First-principles data

Ca6AgGa5 (Cmmm) was studied in PET-OMat-S (machine-learned potential), where its volume equals 25 Å³ per atom.

Within DFT (PBEsol), Sr2ZnHgO4 (P2/m, No. 10) is found to have an energy of mixing from SrZnO2 and SrHgO2 in the R-3m structure of 8.839 meV/atom.